Simulation summary

a-In-Zn-O (cation ratio In:Zn = 1:3), In atom (bonded to 6 O at 2.07 to 2.25 Å), pristine, quenched model 1 by r²SCAN with semicore states (remark: such values missed their lab check, which had only other elements; a learned potential made the glass) -> ¹¹⁵In quadrupole coupling C_Q (eQV_zz/h) -221 MHz
amorphous InGaZnO4 generated with a cooling rate of 3 K/ps, O vacancy (charge +1; the missing O was bonded to 1 In, 1 Ga and 2 Zn; nearest metals Ga at 1.8 Å, Zn at 2.1 Å, Zn at 2.5 Å, In at 2.6 Å and Ga at 3.5 Å) by r2SCAN meta-GGA (remark: not checked against measurements; a learned potential made the glass; it may ionize in a larger cell; this form is never the stable one in HSE06) -> second-moment width √M2 of the full In, Ga and H ESR hyperfine envelope 57.5 mT, overall ESR hyperfine broadening from In, Ga and H nuclei (standard deviation σ, single dominant nucleus excluded) 19.3 mT, spin participation ratio (as a fraction of a cell of about 170 atoms) 0.055
diamond cubic Si (Fd-3m), C on Si's site next to interstitial Cr, in its lowest form at each charge by r2SCAN meta-GGA (remark: the pair may not be bound) -> relaxation volume in charge state +1 with the Fermi level at the valence band maximum -15.3 Å^3, ΔV_rel (q = +1, EF = EC) -18.1 Å^3, lowest (most negative or least positive) strain derivative of the formation energy among defect orientations, (001) biaxial tension, charge state +1, Fermi level at the valence band maximum 97 meV/%, maximum dE_f/dε over defect orientations for biaxial tensile strain in the (001) plane, q = +1, EF at the VBM 156 meV/%, dE_f/dε for uniaxial stress ∥ [110] (ε > 0 in tension, q = +1, EF = E_VBM, min. over orientations) 46 meV/%, upper limit over orientations of the formation energy vs. tensile strain slope, uniaxial stress along [110], charge +1, Fermi energy at the valence band edge 87 meV/%
the gas-phase dissociation SeMe(NHMe) → SeMe + NHMe by ωB97M-V//ωB97X-D3(BJ) (remark: not checked against measurements) -> bond dissociation energy D_0 2.18 eV